Task: estimate the r2SCAN with spin–orbit coupling result for In$_{4}$Cu$_{3}$AgTe$_{8}$ in P1, triclinic (remark: The undoped crystal's own electrons and holes change the coefficient by 10 μV/K or more up to 10¹⁸ per cm³ at 600 K and up to 10¹⁹ at 900 K, and the second set's often at heavier doping and lower temperature too. Those values, of which some even have their sign reversed, hang on the gap, and on giving electrons and holes the same relaxation time. r2SCAN usually makes a gap too narrow. HSE06 gives these bands a gap of 0.75 eV).
Answer: S (undoped, third-best conducting axis, 300 K) -389 μV/K, S (undoped, third-best conducting axis, 600 K) -183 μV/K and S (undoped, third-best conducting axis, 900 K) -116 μV/K

Q: What does r²SCAN give for Mg$_{2}$Ba$_{2}$As$_{2}$O in C2/m, monoclinic (at 300 K)?
A: The size of cubic forces relative to harmonic forces in per cent for classical thermal motion is 18, the % of heat-carrying phonon scattering from 4ph processes is 18 and the wave-like tunneling share of κ$_{L}$ in percent is 6.

Q: What does r²SCAN give for half-Heusler PtTbSb?
A: The ε$_{∞}$ is 17.9, the ε$_{ionic}$ is 1.41, the index of refraction (n) is 4.23, the Δn is 0.000, the below-gap reflectance is 0.381 and the α$_{el}$ is 14.5 Å³ per formula unit.

Task: estimate the r2SCAN with spin–orbit coupling result for p-type transport in chalcopyrite Ga$_{2}$AsP.
Answer: Seebeck coefficient at 600 K and a carrier concentration of 1e+18 cm⁻³ 582 μV/K, Seebeck coefficient at 600 K and a carrier concentration of 1e+19 cm⁻³ 386 μV/K, Seebeck coefficient at 600 K and a carrier concentration of 1e+20 cm⁻³ 207 μV/K and Seebeck coefficient at 600 K and a carrier concentration of 1e+21 cm⁻³ 79 μV/K

Q: What does r2SCAN and r2SCAN+rVV10 give for ZnBaSe$_{2}$ in Pnma, orthorhombic?
A: The static ε$_{r}$ is 12.

Task: estimate the r2SCAN and HSE06 result for CrBaTeO$_{6}$ in C2, monoclinic (remark: signs depend on the cell's orientation).
Answer: piezoelectric charge constant (d$_{14}$) 24.3 pC/N, piezoelectric charge constant (d$_{16}$) 28.7 pC/N, piezoelectric charge constant (d$_{21}$) -2.1 pC/N, piezoelectric charge constant (d$_{22}$) 3.1 pC/N, piezoelectric charge constant (d$_{23}$) 1.0 pC/N and piezoelectric charge constant (d$_{25}$) 3.7 pC/N

Q: What does GGA-PBEsol give for Pt$_{3}$Ni$_{5}$ in P4/mmm, tetragonal?
A: The room-temperature resistivity is 4 micro-ohm cm.

Q: What does r²SCAN give for chalcopyrite MgGeAs$_{2}$ (at 300 K)?
A: The κ$_{L}$ is 16 W m⁻¹ K⁻¹, the lattice contribution to thermal conductivity in the isotopically pure limit is 16 W m⁻¹ K⁻¹, the κ$_{L}$ at 100 nm grain size is 6.8 W m⁻¹ K⁻¹, the lattice component of thermal diffusivity is 10 mm²/s, the heat capacity at constant volume (C$_{v}$) is 1.55 MJ/(m³ K) and the heat-capacity-weighted anharmonic linewidth-to-frequency ratio in percent is 0.60.